According to HSE06+BSE, ordered Mg0.5Zn0.5O [C222, #21] has a n at 589 nm including e–h interaction of 1.935.

At the SevenNet-l3i5 (machine-learned potential) level, HfSn2O6 [P-31m, #162] shows a wavenumber of the lowest-lying optical phonon at the Brillouin zone centre (negative if imaginary) of 93.60 cm⁻¹.

At the rVV10 level, BaBi2S4 [R-3m, #166] shows a C13 of 26.82 GPa, a C33 of 47.61 GPa, a C44 of 24.74 GPa and a Poisson's ratio (Voigt–Reuss–Hill average) of 0.271.

According to B3PW91, Ca2PtH4 [I4/mmm, #139] has a calculated electronic band gap of 1.01 eV.

At the DFT-PBEsol level, InAl3AsSb3 [Cm, #8] (+3% biaxial strain in (001), no Poisson relaxation) (remark: without LO-TO splitting) shows a highest Γ-point phonon frequency of 310 cm⁻¹.

According to PET-OMAD-S (machine-learned potential), Zr3SeS2 [R32, #155] has a G_H of 88.49 GPa, a Young's modulus (Voigt–Reuss–Hill average) of 217.7 GPa, a maximum phonon frequency at Γ (simulation cell) of 314.6 cm⁻¹, a ΔE_mix vs. P-6m2 ZrS and P-6m2 ZrSe of 19.40 meV atom⁻¹, a Poisson's ratio (Voigt–Reuss–Hill average) of 0.230 and an isotropic aggregate V_P of 6.277 km s⁻¹.

According to MACE-MPA-0 (machine-learned potential), WAuNi2 [I-4m2, #119] has a B_0 of 237 GPa.

At the r²SCAN+D3(BJ) level, Hf3ZrSe6Te2 [P2/m] shows a cell volume per atom of 26.9 Å³ per atom.

At the rVV10 level, MoVB4 [P6/mmm, #191] shows a ΔH_f of -0.45 eV per atom.

At the hybrid DFT (HSE06) level, Cd4MgS5 [I-4m2] shows a calculated electronic band gap of 2.47 eV.

At the HSE06+D3(BJ) level, MgVPO2F8 [Cm, #8] (remark: doubtful: the cell is unstable against strain in DFT) shows a B_0 of 19 GPa.

Experimentally, SrMoO4 (I41/a) has a static permittivity of 9.49 (ceramic, microwave frequency). According to r²SCAN+D3(BJ)-ATM, scheelite-type SrMoO4 has a static relative permittivity of 9.2.

According to PET-OMAD-S (machine-learned potential), K2PdPt2Te4 [Fmmm, #69] (remark: doubtful: the cell and its end members may not have kept one structure) has a ΔE_mix vs. Fmmm K2Pt3Te4 and Fmmm K2Pd3Te4 of 3.406 meV atom⁻¹.

According to WC, SrAl2Te4 [I422, #97] ((001) in-plane biaxial strain of -0.75%) has a strain energy E_s of 0.679 meV atom⁻¹ and a mean in-plane stress σ_∥ (positive = tensile) of -0.447 GPa.

In the lab, Ge (diamond, Fd-3m) shows a thermal conductivity of 58.6 W/(m K) and a thermal conductivity of 0.6 W/(cm K). At the DFT (r2SCAN) level, hexagonal-diamond Ge [P63/mmc, #194] shows a wavenumber of the lowest-lying optical phonon at the Brillouin zone centre (negative if imaginary) of 58.51 cm⁻¹, an orientation-averaged phonon thermal conductivity at 300 K of 48.95 W/(m·K), a phonon thermal conductivity perpendicular to the c-axis at 300 K of 50.31 W/(m·K), a κ_L,c(300 K) of 46.23 W/(m·K) and an orientation-averaged phonon thermal conductivity at 300 K for isotopically pure material of 55.56 W/(m·K).

According to hybrid DFT (HSE06), BaSeBr [Immm, #71] has a calculated E_g (direct) of 2.907 eV.

At the DFT (r2SCAN) level, ScAg3As2O8 [C2/m, #12] (at a pressure of 4 GPa) shows a wavenumber of the lowest-lying optical phonon at the Brillouin zone centre (negative if imaginary) of -43.25 cm⁻¹.

At the DFT-PBEsol level, Hf4C3N [P4/mmm, #123] shows a ΔH_f of -1.27 eV per atom.

At the DFT (r2SCAN) level, Cs3RbN6I2 [P4] (remark: without LO-TO splitting) shows a highest Γ-point phonon frequency of 2097 cm⁻¹.

According to PET-OMAD-S (machine-learned potential), BAl3SbAs3 [P3m1] has a cell volume per atom of 21.9 Å³ per atom.

According to hybrid DFT (HSE06), In4AsP3 [Pm-3m] (+1% uniaxial strain along [110]) has a strain energy E_s of 0.473 meV atom⁻¹ and a uniaxial stress (tension positive) of 0.824 GPa.

At the DFT-PBEsol level, Y3Ag2Al [P-3m1] shows a ρ(300 K) of 54.1 μΩ cm.

At the MS2 level, CrNi4 [I4/m] shows an electronic density of states near the Fermi level (within about 0.4 eV) of 1.283 states/eV per atom.

At the mBEEF level, Cu2In4BiSbTe4 [C222, #21] shows a ΔH_f of -0.27 eV per atom.